| Compound | Symmetry | Case | Method | Remark | top zone-centre optical mode [1/cm] |
|---|---|---|---|---|---|
| orthorhombic Ti3Nb3Ir2 | #25 | - | PET-OMat-S (machine-learned potential) | without LO-TO splitting | 331 |
| tetragonal SiH8 | #119 | external pressure of 0.5 GPa | LDA | without LO-TO splitting | 4053 |
| rhombohedral Sc2CrCo3 | #166 | - | SevenNet-l3i5 (machine-learned potential) | without LO-TO splitting | 261 |
| Na2NbVS4 | P-6m2 | - | PBEsol | without LO-TO splitting | 444 |
| tetragonal Pd5Ag2Bi | #139 | - | PET-MAD-S 1.6 (machine-learned potential) | without LO-TO splitting | 181 |
| hexagonal Pd5AuSn3 | #193 | - | PET-OMAD-S (machine-learned potential) | without LO-TO splitting | 217 |
| tetragonal VSiP | #129 | - | PBEsol | without LO-TO splitting | 554 |
| tetragonal Ti2CrAg | #123 | - | PBEsol | without LO-TO splitting | 287 |